- Ru₂RhNiAl₄ [Pmm2], under uniaxial strain of -3% in the [100] direction: DFT-PBEsol (remark: doubtful: the average over energy may be far from the value at the Fermi level itself, and can even change the other way) density of states within about 0.2 eV of the Fermi level 0.282 states/eV per atom